Calculated properties

Crystal & Symmetry & Case & Theory & Remark & Result \\
\hline
ZrSi2 & Cmcm & free-standing 1.83 nm thick (001) film, 10 atomic layers, 300 K, current along [1-10] & RPBE on rescaled r2SCAN geometries & not checked against measurements & ballistic conductance per width 4.49 G₀/nm; ballistic conductance per cross-sectional area 0.189 ×10¹⁵ S/m²; ratio to the bulk's ballistic conductance per area 0.813; ratio to the bulk's conductivity (at the same constant relaxation time) 0.525 \\
amorphous Ga-Zn-O with Ga:Zn = 5:1 & - & O atom (bonded to 3 Ga; to 4 Ga without the defect; 2.64 Å from the defect) at an O vacancy with one H 2.8 Å away (charge -1; as H on metal; the missing O was bonded to 3 Ga; the metals nearest to the vacant site are Ga at 1.5 Å, Ga at 1.6 Å, Ga at 2.3 Å, Ga at 2.9 Å and Ga at 3.1 Å) & LAK on r2SCAN geometries & such values missed their lab check; a learned potential made the glass; metals trap two of the electrons & quadrupole coupling C_Q of ¹⁷O 3.14 MHz \\
amorphous InGaZnO4 slab bearing 6.9 OH per square nanometer of surface & - & band of the symmetric C-H stretch of CH3 bonded to Al (one mode per cell) at the reacting site before the step O-AlMe(OiPr)* + H2O → O-Al(OH)(OiPr)* + CH4 (earlier: AlMe2(OiPr) monomer binds at O-H and loses Me as CH4), cell area 1.2 nm² & PBEsol & not checked against measurements; one small patch, and a learned potential made the glass; rough, from few k-points & infrared intensity (per cell, summed over both in-plane directions) 0.2 km/mol \\
(0001) face of hexagonal-phase La2O3 after hydroxylation, with OH at an areal density of 10.0 nm⁻² & - & C atom (in C7H11HfN; bonded to 3 H and N; one of 2 alike) of the adsorbed product of the step O-H* + O-Hf(C5H5)(NMe2)2* → (O)2Hf(C5H5)(NMe2)* + HNMe2 (earlier: HfCp(NMe2)3 binds at O-H and loses NMe2 as HNMe2), coverage = 0.83/nm2 & r2SCAN on r2SCAN+rVV10 geometries & one of several forms of this termination; the surface is metastable, as it has a lower form; the product may have lower forms; a little less sure, as it converged slowly & Bader charge of C (with the core hole, counting its charge) -0.77 e; adsorbate's gain of Bader electrons with the core hole (which overstates the charge transfer) 0.15 \\
diamond (C) & - & substitutional S, charge -1, spin 1/2, about C2v symmetry, nucleus: C with 4 C at 1.54 to 1.55 Å, 4.57 Å from the atom with the most spin, mean of 2 alike & DD-PBE0 on HSE06 geometries & probably depends on the cell's size & isotropic ¹³C hyperfine coupling a 16.3 MHz; axial ¹³C hyperfine coupling b (A∥ = a + 2b) -0.12 MHz; net spin on the atom (in its Voronoi cell) 0.004 electrons \\
clean TiN(100) & - & surface Ti atom (bonded to 5 N, and to Cl of the adsorbate; level with the adsorbate-free surface's top heavy atom) beside reacted SiH3Cl (split into SiH3 (on N and Ti) and Cl (on Ti)), coverage = 0.86/nm2 & r2SCAN on r2SCAN+rVV10 geometries & other products may be lower & Bader charge of Ti (ground state) 1.87 e; Bader charge of Ti (with the core hole, counting its charge) 1.49 e \\
hydroxylated (101) face of α-cristobalite SiO2 with 4.9 OH nm⁻² present as single silanols & - & band of the antisymmetric deformation of CH3 bonded to N (12 modes per cell) at the reacting site after the step O-SiMe3* + Sn(NMe2)4 → O-Sn(NMe2)3* + SiMe3(NMe2) (earlier: SiMe3(NMe2) binds at O-H and loses NMe2 as HNMe2), cell area 1.6 nm² & rev-vdW-DF2 & such values missed their lab check in r2SCAN+rVV10; the product may have lower forms & harmonic wavenumber (intensity-weighted mean) 1439 cm-1 \\
the gas-phase ligand exchange InF3 + SiCl(CH3)3 → InClF2 + SiF(CH3)3 & - & - & ωB97M-V//ωB97X-D3(BJ) & not checked against measurements & activation enthalpy at 298 K (from separated reactants, singlet path) -45.1 kJ/mol \\
the reaction Ir(EtCp)(chd)* → Ir(EtCp)* + chd* on Ir(100) & - & chd: 1,3-cyclohexadiene & r2SCAN+rVV10//rev-vdW-DF2 & the same calculation in rev-vdW-DF2 missed its lab check; a much lower path may exist; DFT didn't follow the whole path & energy of the transition state relative to the gas-phase reactant 0.71 eV \\
polar orthorhombic HfO2 (space group 29) with cation-site Sc at 6.25% and compensating O vacancies on 1.56% of the O sublattice & - & (111) thin film, in-plane biaxial strain -1%, one Hf30Sc2O63 quasirandom supercell, homogeneous ferroelectric switching along the polar/spacer layer-exchange path & LDA & the same calculation in r2SCAN+rVV10 missed its lab check; real films switch at far lower fields & intrinsic coercive field from the path's steepest slope (forward) 15.1 MV/cm; intrinsic coercive field from the path's steepest slope (backward) 13.3 MV/cm \\
vanadium at the coincidence-lattice interface of molybdenum (110) with the titanium-terminated (111) face of TiN & - & substituting on the most open Mo site, one solute atom per 0.98 nm², matched at 14:13 surface cells, rotated by 0.8°, TiN strained by 0.2% and -2.7% & r²SCAN & not checked against measurements; an idealized interface, with no sites tried inside the TiN & segregation energy from a substitutional site in bulk Mo (negative if bound) 0.30 eV \\
InP & - & In-site Cd complexed with P-site C, charge -1, spin 1/2, about C3v symmetry, nucleus: P with 4 In at 2.55 to 2.61 Å, 3.93 Å from the atom with the most spin, mean of 3 alike & DD-PBE0 on HSE06 geometries & - & net spin on the atom (in its Voronoi cell) 0.044 electrons \\
uncovered (111) face of copper & - & surface Cu atom (bonded to H and 9 Cu, and to Si of the adsorbate; level with the adsorbate-free surface's top heavy atom; one of 2 alike) beside intact adsorbed SiH3(NEt2), coverage = 1.14/nm2 & r2SCAN on r2SCAN+rVV10 geometries & - & Bader charge of Cu (ground state) -0.03 e; Bader charge of Cu (with the core hole, counting its charge) 0.49 e \\
WC-type TaN & - & vacancy-assisted diffusion of substitutional Pd on Ta sites, path: the lowest for long-range travel within one plane & PBEsol & not checked against measurements & migration barrier 2.78 eV \\
CoSi2 & Fm-3m & Be on Co's site, rich limits set by the pure elements or spontaneous vacancies, ignoring other compounds & PBEsol on r2SCAN geometries & not checked against measurements & solution energy (Co-rich, Be from bulk Be) 1.51 eV; solution energy (Si-rich, Be from bulk Be) -0.23 eV \\
amorphous oxide with a metal composition of In:Ga:Zn = 1:4:1 & - & O atom (bonded to 1 In and 2 Ga; 2.85 Å from the defect) at interstitial H (charge -1; as H on metal; nearest metals Ga at 1.6 Å, Ga at 2.1 Å, In at 3.1 Å, Ga at 3.3 Å and Ga at 3.4 Å) & r²SCAN & such values missed their lab check; a learned potential made the glass; usually not the lowest form at this charge; includes a lasting rearrangement of the glass & quadrupole coupling C_Q of ¹⁷O 5.30 MHz; field-gradient asymmetry η 0.07 \\
amorphous In-Ga-Zn oxide (In:Ga:Zn = 2:3:1) & - & In atom (bonded to 6 O; to 5 O without the defect; 3.38 Å from the defect) at an O vacancy (charge +2; the missing O was bonded to 2 In, 1 Ga and 1 Zn; nearest metals In at 2.3 Å, In at 2.6 Å, Zn at 2.7 Å, Ga at 2.7 Å and In at 3.4 Å) & LAK on r2SCAN geometries & such values missed their lab check, which had only other elements; a learned potential made the glass & quadrupole coupling C_Q of ¹¹⁵In 204 MHz \\
TiF4* dissociation to TiF3* + F* over I-precovered (5.9 nm⁻²), Si-terminated C54-TiSi2(111) & - & surface cell area 1.36 nm² & rev-vdW-DF2 & the layer has a lower arrangement that the search missed; the surface itself rearranges; a lower path, on which other bonds change too, may exist; DFT didn't follow the whole path & Ti-F distance in the transition state (breaking bond) 2.48 Å; magnitude of the transition state's imaginary frequency (rigid slab) 82 cm-1; net Bader charge on the adsorbate in the transition state -0.94 e; zero-point correction to the forward barrier -0.02 eV \\
Si2N2O on Si(001) & - & Si dangling bond (backed by three Si, a centre of the Pb family) with added F near the interface, in the silicon, 0.9 Å away from interface 1 & HSE06 & one site in one model & net spin moment (charge state 0) 0.00 μB; length of the F atom's shortest bond, to Si (charge state 0) 1.628 Å; intrinsic atomic orbital (IAO) charge of the F atom (charge state 0) -0.53 e \\
monoclinic P21/c ZrO2 co-doped with La (12.5%) and W (6.25%) on the cation sublattice & - & zero stress, one Zr26La4W2O64 special quasirandom structure (SQS) & r2SCAN+rVV10 & the monoclinic phase is strongly distorted & effective coordination number of La 6.9; mean bond length of La 2.401 Å; effective coordination number of Zr 6.1; mean bond length of Zr 2.127 Å; effective coordination number of W 5.6; mean bond length of W 1.907 Å \\
shorted capacitor of polar (Pca21) Hf0.5Zr0.5O2 (001) on Ti-ended TiN(111) and under Ta(110) & - & 8 cation planes thick, ordered alloy, rock-salt TiN and bcc Ta strained to fit the film, abrupt single-domain model, polarization counted from cubic fluorite, at the top electrode & spin-polarized r2SCAN+rVV10 on geometries relaxed without spin & the same calculation in r2SCAN+rVV10 missed its lab check; includes any change in the interface's bonding & change in the electron barrier on polarization switching (pointing away from the electrode minus toward it) -0.67 eV \\
Si–H bond cleavage in SiH(SiH3)F-H (Si cluster model) by H2O in aqueous solution & - & +3 explicit H2O, pure H2O, associative & ωB97M-V/SMD//B3LYP-D4 & this method missed its lab check & Gibbs energy barrier at 25 °C (largest rise from the reactants or any minimum reached first) 72.9 kJ/mol; log10 of the Eyring rate per bond in s⁻¹ (25 °C, in pure water) 0.0 \\
zinc-blende ZnS(110) slab bearing two intact H2S, one SH and one H for every three surface Zn atoms & - & band of the rock of SH2 bonded to Zn (mixed with the wag of SH2 bonded to Zn; the higher in wavenumber of 2 such; one mode per cell) at the reacting site after the step S-H* + HfCl4 → S-HfCl3* + HCl, cell area 1.2 nm² & rev-vdW-DF2 & not checked against measurements; the product may have lower forms & infrared intensity (per cell, field normal to the surface) 0.1 km/mol \\
amorphous In-Ga-O with In:Ga = 1:1 & - & Ga atom (with a share of the trapped electrons; neighbours O at 1.90, 1.93 and 1.93 Å; nearest metal Ga at 2.66 Å; 1.64 Å from the defect) at an O vacancy (charge 0; the missing O was bonded to 3 Ga; nearest metals Ga at 1.5 Å, Ga at 1.6 Å, Ga at 2.4 Å, In at 3.4 Å and Ga at 3.4 Å) & LAK ΔSCF on r2SCAN geometries & not checked against measurements; a learned potential made the glass & core-level Ga 2p binding-energy shift (relative to its element's mean in the defect-free film) -0.36 eV \\
CoAl & Pm-3m & (110) biaxial tension, equal in-plane strains, zero out-of-plane normal stress & PBEsol & not checked against measurements & ideal biaxial strength (first peak of the true stress) 24.2 GPa; engineering biaxial strain at the peak stress 12 % \\
polar Pca2₁ phase of ZrO2 with 6.25 cat.% Sn & - & in-plane lattice fixed to the polar phase's (001) plane at +2% biaxial strain, most stable orientation of this phase, one Zr30Sn2O64 special quasirandom structure & LDA & not checked against measurements & shortest edge of the pseudocubic cell 4.950 Å; middle edge of the pseudocubic cell 5.114 Å; longest edge of the pseudocubic cell 5.321 Å \\
gaseous TaF5(NH3) & - & name: amminepentafluorotantalum & binary-encounter-Bethe (BEB) theory on G0W0 levels//ωB97X-D3(BJ) & not checked against measurements & peak total electron-impact ionization cross section 12.6 Å²; electron energy at the peak of the ionization cross section 110 eV \\
ZnSe & F-43m & interstitial Cu at the Se core of the 30° Shockley partial, Burgers vector 1/6⟨112⟩, line along ⟨110⟩, glide plane (111), lowest core structure found, one defect per 16.0 Å of line & HSE06 on r2SCAN geometries & the same calculation in r2SCAN missed its lab check in Si; includes the potential of a charged line, which depends on the cell & binding energy to the dislocation (positive if they attract, Fermi level 1.03 eV above the valence band) 1.53 eV; binding energy to the dislocation (positive if they attract, Fermi level 2.31 eV above the valence band) 1.53 eV \\
GaAs & - & Ga-site Sn complexed with As-site Si, charge 0, C3v symmetry, local vibrational mode: the 2nd highest of 2, mainly a stretch of Sn-Si & HSE06 at r2SCAN's lattice & - & harmonic wavenumber (64-site cell, one k-point) 375 cm-1 \\
hafnon (HfSiO4) & - & Hf-site Sn, defect charge +1, electron spin 1/2, point symmetry ~C1 & DD-PBE0 on HSE06 geometries & - & net spin on all the Hf atoms -0.02 electrons; net spin on all the O atoms 1.03 electrons; net spin on all the Si atoms -0.01 electrons; net spin on all the Sn atoms 0.00 electrons \\
missing oxygen atom in amorphous In-Ga-Zn oxide with In, Ga and Zn in the atomic ratio 4:1:1 & - & sample #1, 174 atoms & HSE06 (relaxed in HSE06) + transition-state theory with r2SCAN prefactors & a learned potential made the glass; not checked against measurements & log10 of the defect's diffusivity in cm²/s (charge +2, at 100 °C) -20.3; log10 of the defect's diffusivity in cm²/s (charge +2, at 200 °C) -16.1; log10 of the defect's diffusivity in cm²/s (charge +2, at 300 °C) -13.3; log10 of the defect's diffusivity in cm²/s (charge +2, at 400 °C) -11.4 \\
amorphous In-Ga-O with In:Ga = 1:5 & - & Ga atom (with a share of the trapped electrons; neighbours O at 1.85, 1.92 and 1.94 Å; nearest metal Ga at 2.47 Å; 3.11 Å from the defect) at interstitial H (charge -1; as a hydroxyl; nearest metals Ga at 2.6 Å, In at 2.7 Å, Ga at 2.8 Å, Ga at 3.1 Å and Ga at 3.2 Å) & r²SCAN & a learned potential made the glass; metals trap two of the electrons, and in HSE06 such forms are almost never as stable as charge +1; includes a lasting rearrangement of the glass & gain of s electrons in the atom's sphere (relative to the same atom without the defect) 0.10 \\